Formula  Symmetry  Case  Theory  Remark  Result
WMo2Ge3Si3  Cm  neutral germanium vacancy defect (Vac(Ge)) (next to 3 Mo, 5 Si and 2 W), 27-atom supercell  r²SCAN+D3(BJ)-ATM  -  density of states within about 0.4 eV of the Fermi level 0.366 states/eV per atom
Be3CuS4  P-43m  -  LAK  -  density of states within about 0.4 eV of the Fermi level 0.542 states/eV per atom
Zr2TiGa2  C2/m  hafnium-on-titanium substitution (Hf(Ti)), on 1 of 7 sublattice sites  DFT (r2SCAN)  -  density of states within about 0.4 eV of the Fermi level 0.855 states/eV per atom
Nb15In  Pm-3m  neutral niobium vacancy defect (Vac(Nb)) (site 2 of 4), 32-atom supercell  r²SCAN+D3(BJ)-ATM  -  density of states within about 0.4 eV of the Fermi level 1.032 states/eV per atom
WC-type ruthenium monoboride  -  nitrogen-on-boron substitution (N(B)), doped with 5.56% nitrogen  DFT (r2SCAN)  -  density of states within about 0.4 eV of the Fermi level 0.293 states/eV per atom
SrCu3O4  Cmmm  neutral strontium vacancy defect (Vac(Sr)), 32-atom supercell  DFT (PBEsol)  doubtful: the moment doesn't fit the electron count, so bands are partly filled on this k-mesh  density of states within about 0.4 eV of the Fermi level 0.401 states/eV per atom; spin polarisation near the Fermi level 3.43 %; net spin moment of the cell 1.035 μB; largest spin moment on one atom 0.185 μB
WTiMo2S8  P3m1  neutral W-on-Mo antisite (site 2 of 2), 36-atom cell  DFT (r2SCAN)  -  density of states within about 0.4 eV of the Fermi level 0.143 states/eV per atom
LaAg3In2  P63/mmc  -  vdW-DF2  doubtful  density of states within about 0.4 eV of the Fermi level 0.396 states/eV per atom
CaPd2GeSi  I4mm  tin-on-silicon substitution (Sn(Si)), on 1 of 5 sublattice sites  hybrid DFT (HSE06)  -  density of states within about 0.4 eV of the Fermi level 0.362 states/eV per atom
La2Zn2In  P4/mbm  -  DFT (PBEsol)  -  density of states within about 0.4 eV of the Fermi level 0.811 states/eV per atom
Y2Cr2C3  C2/m  phosphorus-on-carbon substitution (P(C)) (3-fold site), on 1 of 12 sublattice sites  DFT (r2SCAN)  -  density of states within about 0.4 eV of the Fermi level 0.589 states/eV per atom
TaNb2B4  Immm  -  DFT-LDA  -  density of states within about 0.4 eV of the Fermi level 0.298 states/eV per atom
Hf3RhCu2Al3  P31m  zinc-on-aluminum substitution (Zn(Al)), on 1 of 9 sublattice sites  DFT (r2SCAN)  -  density of states within about 0.4 eV of the Fermi level 0.604 states/eV per atom
Y3InN2  P63/mmc  -  DFT-LDA  -  density of states within about 0.4 eV of the Fermi level 0.410 states/eV per atom
Ta3W3Mo  R3m  -  optB88-vdW  -  density of states within about 0.4 eV of the Fermi level 0.597 states/eV per atom
LiFePb2O6  R3  neutral O vacancy (next to 1 Fe), 40-atom cell  MS0  -  density of states within about 0.4 eV of the Fermi level 0.154 states/eV per atom; spin polarisation near the Fermi level -33.06 %; net spin moment of the cell 8.05 μB; largest spin moment on one atom 2.939 μB
Ba3SrPt3  R-3  neutral strontium self-interstitial (Sr(i)), 28-atom supercell  DFT (r2SCAN)  -  density of states within about 0.4 eV of the Fermi level 0.482 states/eV per atom
MnFe8Co3Ni4  P4mm  germanium-on-nickel substitution (Ge(Ni)) (site 4 of 4), doped with 25% germanium  DFT (PBEsol)  doubtful  density of states within about 0.4 eV of the Fermi level 1.077 states/eV per atom; spin polarisation near the Fermi level -12.58 %; net spin moment of the cell 21.53 μB; largest spin moment on one atom 2.629 μB
Sc2Rh5B2Si  P4/mbm  gallium-on-boron substitution (Ga(B)), on 1 of 8 sublattice sites  r²SCAN+SOC  -  density of states within about 0.4 eV of the Fermi level 0.263 states/eV per atom
Ag2Cu3NiSn2  Pmm2  neutral Ni-on-Cu antisite (next to 4 Ag, 4 Cu and 4 Sn), 32-atom cell  DFT (r2SCAN)  -  density of states within about 0.4 eV of the Fermi level 0.364 states/eV per atom
C11b Cr2Al  I4/mmm  -  r²SCAN+rVV10  -  density of states within about 0.4 eV of the Fermi level 0.721 states/eV per atom
Zr3N  R-3c  neutral zirconium vacancy defect (Vac(Zr)), 32-atom supercell  r²SCAN+rVV10  -  density of states within about 0.4 eV of the Fermi level 0.773 states/eV per atom
Hf3Te  P1  selenium-on-tellurium substitution (Se(Te)), on 1 of 8 sublattice sites  DFT (PBEsol)  -  density of states within about 0.4 eV of the Fermi level 0.677 states/eV per atom
Ni6Sb  P4/mmm  -  MS1  -  density of states within about 0.4 eV of the Fermi level 0.858 states/eV per atom; spin polarisation near the Fermi level -52.44 %; largest spin moment on one atom 0.934 μB
Nb3WMo4  P4/mmm  tantalum-on-molybdenum substitution (Ta(Mo)) (8-fold site), doped with 25% tantalum  BEEF-vdW  -  density of states within about 0.4 eV of the Fermi level 0.732 states/eV per atom
HfNb2MoB4  C2/m  -  DFT (r2SCAN)  -  density of states within about 0.4 eV of the Fermi level 0.244 states/eV per atom
NbRu3Si2  P4/mmm  molybdenum-on-niobium substitution (Mo(Nb)), on 1 of 4 sublattice sites  HSE12s  -  density of states within about 0.4 eV of the Fermi level 0.373 states/eV per atom
W2As3  C2/m  iridium-on-tungsten substitution (Ir(W)) (8-fold site), on 1 of 12 sublattice sites  HSE12s  -  density of states within about 0.4 eV of the Fermi level 0.257 states/eV per atom
Ni10Sn3  P63/m  -  HSE03  -  density of states within about 0.4 eV of the Fermi level 0.714 states/eV per atom
SrInB2O6  R-3  aluminum-on-boron substitution (Al(B)), on 1 of 8 sublattice sites  v2-sregTM  -  density of states within about 0.4 eV of the Fermi level 0.472 states/eV per atom
SnSi7C2  Cm  neutral lithium interstitial defect (Li(i)), 30-atom supercell  rMS-RPBEl  -  density of states within about 0.4 eV of the Fermi level 0.111 states/eV per atom
TaNb3Al12  P2/m  Ge substituting for Al (site 1 of 6), 1 in 24  DFT (r2SCAN)  -  density of states within about 0.4 eV of the Fermi level 0.188 states/eV per atom